[r²SCAN+rVV10] glassy Si₀.₅B₀.₂₂Zn₀.₁₈Al₀.₁Ox (remark: a learned potential made the glass): density ρ = 2.580 g/cc, elastic modulus = 56.0 GPa, average cation coordination = 3.77, mean bond length = 1.660 Å, formation energy = -2.69 eV/atom
[r²SCAN+rVV10] glassy Sn₀.₆₉In₀.₁₁Zn₀.₁₁Si₀.₀₉Ox (remark: a learned potential made the glass): density ρ = 6.190 g/cc, elastic modulus = 112 GPa, average cation coordination = 5.53, mean bond length = 2.041 Å, formation energy = -1.85 eV/atom
[r²SCAN with HSE06's shift] glassy silicon-boron-carbon-nitrogen (22 at.% Si, 15 at.% B, 50 at.% C and 13 at.% N, ρ = 3.073 g/cm³) (remark: a learned potential made the glass; this method failed a lab check: refractive index): optical constant n at 633 nm = 2.800
[r²SCAN with HSE06's shift] amorphous Si52K30P10B8 oxide (remark: a learned potential made the glass): theoretical Tauc bandgap Eg = 6.55 eV, optical constant n at 633 nm = 1.483
[DFT (r2SCAN)] glassy silicon aluminum magnesium zirconium oxynitride (Si₀.₅₃Al₀.₁₉Mg₀.₁₈Zr₀.₁O₁.₂₉₈N₀.₂₈₅) (remark: a learned potential made the glass): static dielectric constant ε0 = 7.29
[r²SCAN+rVV10] glassy Zn₀.₆₇W₀.₂In₀.₀₇Ge₀.₀₆Ox (remark: a learned potential made the glass): density ρ = 5.943 g/cc, elastic modulus = 71.3 GPa, average cation coordination = 4.52, mean bond length = 1.950 Å, formation energy = -1.81 eV/atom
[DFT (r2SCAN)] glassy Si₀.₅₉B₀.₃₄Zr₀.₀₇Ox (remark: a learned potential made the glass): static dielectric constant ε0 = 4.44
[DFT (r2SCAN)] glassy Si₀.₆₇B₀.₂₃P₀.₁Ox (remark: a learned potential made the glass): static dielectric constant ε0 = 3.81
[DFT (r2SCAN)] glassy Zn₀.₅₂Ge₀.₂₁W₀.₂Si₀.₀₇Ox (remark: a learned potential made the glass): static dielectric constant ε0 = 10.3
[r²SCAN with HSE06's shift] glassy Ge₀.₅S₀.₃₁Sn₀.₁₄Sb₀.₀₅ (remark: a learned potential made the glass): optical constant n at 1550 nm = 4.353
[r²SCAN+rVV10] amorphous Ge28Sb14Te34Se24 (remark: a learned potential made the glass): density ρ = 5.245 g/cc, elastic modulus = 22.4 GPa, average coordination number = 2.77, mean bond length = 2.653 Å, formation energy = -0.0491 eV/atom
[hybrid DFT (HSE06)] glassy Si₀.₆₄La₀.₃₆Ox (remark: a learned potential made the glass): theoretical bandgap with tail states = 5.87 eV
[DFT (r2SCAN)] amorphous Si70Mg30 oxynitride with 30% N (remark: a learned potential made the glass): static dielectric constant ε0 = 7.42
[DFT (r2SCAN)] glassy Zr₀.₇₂Nb₀.₂₈Ox (remark: a learned potential made the glass): static dielectric constant ε0 = 24.6
[r²SCAN with HSE06's shift] glassy hafnium silicon oxynitride (Hf₀.₆Si₀.₄O₀.₈N₀.₈) (remark: a learned potential made the glass): theoretical Tauc bandgap Eg = 3.69 eV, optical constant n at 633 nm = 2.190
[DFT (r2SCAN)] glassy hafnium lutetium silicon oxynitride (Hf₀.₅Lu₀.₃₉Si₀.₁₁O₀.₇₂₂N₀.₇₂₂) (remark: a learned potential made the glass): static dielectric constant ε0 = 18.9